Calculated properties

formula  symmetry  theory  calculated E_gap [eV]  expt.
antimony pentoxide  Cmmm  HSE  1.28  Sb2O5 (phase not stated): band gap = 3.0 eV (anodic passive film on the metal)